{"formula": "amorphous In-Ga-Zn oxide (In:Ga:Zn = 2:1:2)", "case": "O atom (bonded to 4 In at 2.15 to 2.35 Å), defect-free, quenched sample 3", "xc": "r2SCAN with semicore states", "remark": "such values missed their lab check; a learned potential made the glass", "electric quadrupole coupling constant C_Q of the O-17 nucleus [MHz]": -3.09}
{"formula": "a-InGaZnO4 at a low density of 5.24 g/cm³", "case": "O atom (bonded to 1 In, 2 Ga and 1 Zn; 3.44 Å from the defect) at an O vacancy (charge 0; the missing O was bonded to 2 In and 1 Zn; nearest metals In at 1.6 Å, In at 1.7 Å, Zn at 2.2 Å, Ga at 3.2 Å and Zn at 3.3 Å)", "xc": "LAK on r2SCAN geometries", "remark": "such values missed their lab check; a learned potential made the glass", "electric quadrupole coupling constant C_Q of the O-17 nucleus [MHz]": 3.64}